Simulation summary

Formula  Case  Theory  Remark  Cl-Cl distance at the transition state (a bond that the reaction breaks) [Å]
Si(110), with one H on each top Si atom  etch step Cl2(g) → Cl (on the site's neighbour Si) + Cl (on the site's own Si), with the surface's Si-Si parted (the first reaction of Cl2 near the Si-Si back bond of (*Si)(*SiH)2SiH), 1.25 nm² cell  r2SCAN+rVV10  -  2.29
(100)-oriented Si$_{0.5}$Ge$_{0.5}$ with a 2×1 surface whose dimer atoms each carry one H  etch step Cl2(g) → Cl (on a further Si) + Cl (on the site's neighbour Si), with the surface's Si-Si parted, and Si-H formed (the first reaction of Cl2 near the Si-Si back bond of (*GeH)(*Si)2SiH), near the site: one Si that starts bonded to Si at 2.35, Ge at 2.38, Ge at 2.40 and Ge at 2.41 Å, 1.22 nm² cell  r2SCAN+rVV10  one random arrangement of the alloy  2.60